Calculated properties

ZnCa3O4 (space group Pm, monoclinic) was studied in BLYP, where its enthalpy of formation equals -2.78 eV/atom. Within HISS+SOC, HfCu2Rb2S4 (space group C222, orthorhombic) is found to have a cell volume per atom of 24.7 A^3/atom. Within r²SCAN+D3(BJ)-ATM, KYS2 (space group R-3m) (+2% biaxial strain in the (11-20) plane, other dimensions held) is found to have a static dielectric constant ε0 of 11.4. Within r²SCAN, ZnAg2SiSe2S2 (space group C2, monoclinic) is found to have an average ε∞ of 6.439 and a mean long-wavelength refractive index of 2.537.